crystal & symmetry & theory & conduction-band density-of-states effective mass [mₑ] & effective conduction band density of states (300 K) [cm^-3] & E(next same-spin CB) − E(lowest CB) [eV] & m_h* [mₑ] & hole DOS mass m_dh [mₑ] & N_V (300 K) [cm^-3] \\
\hline
tetragonal BaAgF₄ & I4/mcm & r2SCAN & 18 & 1.9e+21 & 0.00 & 24 & 18 & 2e+21 \\